DFT results

Calculations on CaB₄O₇ (C2, monoclinic) with r²SCAN yield a mean atomic volume of 8.1 Å3/atom.
With HSE06, we obtain for rubidium silver selenide (RbAgSe) (P4/nmm, tetragonal) a theoretical smallest direct band-gap energy Eg,dir of 1.46 eV.
With r2SCAN+rVV10, we obtain for Tl5Nb2S4Cl9 (Immm) a magnetic moment per atom of 0.00 Bohr magnetons per atom.
Calculations on molybdenum telluride (MoTe₃) (Imm2, orthorhombic) with HSE06 yield a theoretical Eg of 0.00 eV.
With r²SCAN, we obtain for sodium nickel nitride (Na₂NiN) (P-3m1, trigonal) a mass density of 3.20 g cm⁻³, an E_hull (compound itself excluded from the hull) of 19 meV/atom, a cohesive energy Ec of 3.06 eV/atom and a DOS at the Fermi level of 0.26 per eV per atom.
With r²SCAN, we obtain for scandium cobalt hydride (ScCoH₄) (Cmcm, orthorhombic) (nonmagnetic calculation) a mass density of 4.27 g cm⁻³, a cohesive energy Ec of 3.41 eV/atom and a DOS at the Fermi level of 0.33 per eV per atom.
Calculations on barium palladium tungsten oxide (Ba₂PdWO₆) (Fm-3m, cubic) with PBE yield a largest local moment of 1.09 μB, a magnetisation μ0M of 0.00 T and a lowest energy among non-FM spin configurations, referenced to FM of -162 meV per magnetic atom.
Calculations on PdBr2 (R-3) (no spin) with r2SCAN+rVV10 yield a mass density of 5.61 g cm⁻³ and a cohesive energy Ec of 2.87 eV/atom. Measurements on PdBr2 (P21/c) find a cohesive energy of 2.47 eV per atom (heats of formation). Measurements on PdBr2 (monoclinic P2_1/c, P21/c) find a density of 5.35 g/cm³ (pyknometry).
Calculations on the K-Hg compound KHg₄ (Cmcm, orthorhombic) with r²SCAN yield a formation energy per atom of -0.16 eV/atom. Measurements on KHg4 (phase not stated) find a formation enthalpy of -90 kJ/mol, or -0.187 eV/atom.
Calculations on B2S2O9 (C2) with PBE yield a magnetic moment per atom of 0.00 Bohr magnetons per atom.
Calculations on nickel tantalum sulfide (NiTa₂S₅) (Cmcm, orthorhombic) with r2SCAN+rVV10 yield a mass density of 6.12 g cm⁻³, an E_hull (compound itself excluded from the hull) of 1 meV/atom, a cohesive energy Ec of 5.69 eV/atom and a DOS at the Fermi level of 0.10 per eV per atom.
Calculations on strontium nickel oxide (SrNiO₃) (I4/mcm, tetragonal) with r²SCAN yield a mean atomic volume of 11.0 Å3/atom.
With r²SCAN, we obtain for magnesium cobalt germanide (MgCo₂Ge) (Fm-3m, cubic) a largest local moment of 0.89 μB, a magnetisation μ0M of 0.00 T, a modulus of the electron spin polarization P(EF) of 0.0 % and a lowest energy among non-FM spin configurations, referenced to FM of -48.8 meV per magnetic atom.
Calculations on LuCrO3 (Pnma) with r2SCAN with spin-orbit coupling yield a canting angle of the magnetic moments of 1.74 ° and a net canted moment per magnetic ion of 0.084 μB.
Calculations on Mn2Fe3VO8 (Cm) with r2SCAN+U yield a magnetic moment per atom of 0.21 Bohr magnetons per atom.
Calculations on P₂Te₃ (Cm, monoclinic) with r2SCAN+D4 yield a theoretical monolayer Eg,dir − Eg of 0.16 eV, an ionisation energy of a free-standing layer of 5.47 eV, a vacuum level difference across the freestanding monolayer of 0.10 eV, a theoretical ΔEg (free-standing 1L − bulk) of 1.45 eV and an isolated-layer net areal moment density m/A of 0 μB per nm².